When Pt3W (space group Pmmn) is calculated with MS-B86bl (remark: doubtful: it includes the strain energy of another functional's geometry), the ΔE_f is -0.32 eV per atom.
When magnesium orthogermanate (space group Fd-3m) is calculated with GAM (remark: doubtful: it includes the strain energy of another functional's geometry), the ΔE_f is -2.04 eV per atom.
When B5N4P (space group I-4) is calculated with mBEEF (remark: doubtful: it includes the strain energy of another functional's geometry), the ΔE_f is -0.77 eV per atom.
We ran r2SCAN meta-GGA on PdBaP (space group I41md) and found that its ΔE_f is -1.04 eV per atom.
We ran BEEF-vdW on Ba2CuZn (space group P63/mmc) (remark: doubtful: it includes the strain energy of another functional's geometry) and found that its ΔE_f is -0.17 eV per atom.
When AlMo (space group Fd-3m) is calculated with r2SCAN meta-GGA, the ΔE_f is -0.24 eV per atom.
When CoKCl3 (space group P63/mmc) is calculated with SCAN+rVV10 (remark: doubtful: it includes the strain energy of another functional's geometry), the ΔE_f is -1.55 eV per atom.
When SnMgSr (space group Pnma) is calculated with PET-OMat-S (machine-learned potential), the ΔE_f is -0.57 eV per atom.